According to r2SCAN molecular dynamics, the recoil ejection of SiCl from the surface of Si(110), with one H on each top Si atom, then modified (added HCl: 0.8 per nm²) (kick along the outward normal to the group SiCl as a whole, which has 3 Si-Si bonds to the surface and whose Si lies 2.59 Å below the highest atom, 1.25 nm² cell at 0 K, one trajectory after a recoil of 10.49 eV) has a magnetic moment within the SiCl's atomic spheres (at 9.31 fs) of 0.00 μB, a magnetic moment within the SiCl's atomic spheres (at 19.17 fs) of 0.00 μB, a magnetic moment within the SiCl's atomic spheres (at 31.51 fs) of 0.00 μB, a magnetic moment within the SiCl's atomic spheres (at 43.43 fs) of 0.00 μB, a magnetic moment within the SiCl's atomic spheres (at 61 fs) of 0.00 μB and a magnetic moment within the SiCl's atomic spheres (at 83 fs) of 0.00 μB.